At the DFT (r2SCAN) level, Au3CuSn4 (space group C2/m) (+1% biaxial strain in the (001) plane) shows a longest Au–neighbour distance in the first coordination sphere of 2.950 Å and a (001) out-of-plane strain of -1.109 %.
According to SevenNet-0 (machine-learned potential), rhombohedral Ge2Pb3C3Sn2 (space group R3m) has an atomic volume of 22.3 Å³ per atom.
At the PET-MAD-S 1.6 (machine-learned potential) level, cubic ordered Si0.5Sn0.5 (space group F-43m) (remark: without LO-TO splitting) shows a highest phonon wavenumber at q = 0 (without LO–TO splitting) of 337 cm^-1.
At the SevenNet-l3i5 (machine-learned potential) level, tetragonal BaAl4Si3 (space group P4/mmm) shows an atomic volume of 21.6 Å³ per atom.
According to rev-vdW-DF2, rhombohedral ZrGe5N8 (space group R-3m) has a hole effective mass m_h* harmonically averaged over directions of 0.253 m_0.
According to PBE+U, orthorhombic Sn5ZrMn4O15 (space group Cmm2) has a net magnetic moment μ of 0.64 μB per atom.
According to DFT (PBE), CuPt-ordered GaP0.5As0.5 has an atomic volume of 22.3 Å³ per atom.
According to DFT (PBEsol), trigonal Au2CuSn3 (space group P-3m1) (+1% [1-100] uniaxial strain) has an atomic volume of 21.1 Å³ per atom.